According to PBEsol on HSE06 bands+SOC, Sc₂GaN₃ (space group #71) has an electron mobility (directional average, 300 K) of 298.9 cm² V⁻¹ s⁻¹ and a one-third of the trace of the hole mobility tensor at 300 K of 132.3 cm² V⁻¹ s⁻¹.